crystal & case & method & remark & binding energy against the free atom (positive if bound) [eV] \\
\hline
single Mo adatom on Si0.5Ge0.5(100)-(2×1), with one H on each dimer atom & including any reaction with the surface & HSE06+D3(BJ)//r²SCAN+rVV10 & the same calculation in r2SCAN+rVV10 missed its lab check; an atom lies within the surface; it reacts with the surface, and a lower structure may well be missing & 2.32 \\
single Ti adatom on a free monolayer of MoS2, with one top S in 16 missing & unreacted with the surface & DFT (PBEsol) & the same calculation in r2SCAN+rVV10 missed its lab check & 5.94 \\